First-principles data

formula & case & functional & remark & result \\
\hline
the reaction CH3CHCH2* → CH3CHCH* + H* on Si-terminated tetragonal WSi2(112) & - & RPBE//rev-vdW-DF2 & - & forward barrier E$_a$,fwd, referenced to the adsorbed reactant 1.29 eV; energy of the activated complex relative to the reactant in the gas phase 0.71 eV \\
decomposition of surface-bound WOCl$_2$ to surface-bound WOCl and chlorine adatom on W(110) & - & RPBE//rev-vdW-DF2 & - & forward barrier E$_a$,fwd, referenced to the adsorbed reactant 0.24 eV \\
CHNH_ads → CNH_ads + H_ads on silicon-terminated Mo$_5$Si$_3$(110) & - & RPBE//rev-vdW-DF2 & the barrier may be too low, as DFT didn't follow the whole path; a much lower path may exist & forward barrier E$_a$,fwd, referenced to the adsorbed reactant 1.04 eV \\
HCOOH* → HCOO* + H* on EtCp-precovered Ru(0001) (1.3 EtCp/nm²) & lateral cell area: 1.59 nm² & optB88-vdW//rev-vdW-DF2 & the same calculation in rev-vdW-DF2 missed its lab check on clean surfaces' barriers & forward barrier E$_a$,fwd, referenced to the adsorbed reactant 0.16 eV; reverse activation energy relative to the separately adsorbed products 1.34 eV \\
the reaction H2O* → OH* + H* on Rh(111) & - & RPBE//rev-vdW-DF2 & - & forward barrier E$_a$,fwd, referenced to the adsorbed reactant 1.01 eV; energy of the activated complex relative to the reactant in the gas phase 0.93 eV \\
the reaction CHOH* → COH* + H* on Si-terminated PtSi(011) (axes b < a < c) & - & optB88-vdW//rev-vdW-DF2 & the same calculation in rev-vdW-DF2 missed its lab check & forward barrier E$_a$,fwd, referenced to the adsorbed reactant 1.56 eV \\
dissociation step MoO$_2$(HBr)(NH$_2$)(ad) → MoO$_2$(NH$_2$)(ad) + HBr(ad) on β-Mo$_2$N(001) with mixed Mo/N termination & - & RPBE//rev-vdW-DF2 & only an estimate, as no saddle converged; further bonds break past the saddle & forward barrier E$_a$,fwd, referenced to the adsorbed reactant 0.09 eV \\
the reaction CH3C(O)CHC(CH2)O* → CH3CCHC(CH2)O* + O* on Mo(321) & - & rev-vdW-DF2 & this method missed its lab check & forward barrier E$_a$,fwd, referenced to the adsorbed reactant 0.65 eV \\
MoSi$_2$(110) surface step CH$_2$NH(a) → CH$_2$N(a) + H(a) (tetragonal phase, Mo/Si-terminated) & - & r2SCAN+rVV10//rev-vdW-DF2 & the same calculation in rev-vdW-DF2 missed its lab check & forward barrier E$_a$,fwd, referenced to the adsorbed reactant 1.66 eV; energy of the activated complex relative to the reactant in the gas phase -0.73 eV \\
*SiCl$_3$N(C(CH$_3$)(NCH$_3$))(CH$_3$) dissociation to *Me-amd + *SiCl$_3$ on the Si termination of RhSi(011) (MnP-type cell with b < a < c) & Me-amd: N,N'-dimethylacetamidinate & rev-vdW-DF2 & this method missed its lab check; a lower, chelated state may have been missed; a lower path, on which other bonds change too, may exist; only an estimate, as no saddle converged & forward barrier E$_a$,fwd, referenced to the adsorbed reactant 1.45 eV \\
reaction Ni(CH3N(CH3)CHCH(CH3)O)(dmap)* → Ni(dmap)* + CH3N(CH3)CHCH(CH3)O* on Si-terminated NiSi2(111) & dmap: 1-dimethylamino-2-propoxide & RPBE//rev-vdW-DF2 & an earlier saddle may be higher; the top lies below the separated reactants or products & forward barrier E$_a$,fwd, referenced to the adsorbed reactant -0.25 eV \\
decomposition of surface-bound CH$_3$C(CH$_3$)O to surface-bound CH$_3$C(CH$_2$)O and hydrogen adatom on Cu(111) & - & r2SCAN+rVV10//rev-vdW-DF2 & the same calculation in rev-vdW-DF2 missed its lab check & forward barrier E$_a$,fwd, referenced to the adsorbed reactant 0.89 eV; energy of the activated complex relative to the reactant in the gas phase 0.24 eV \\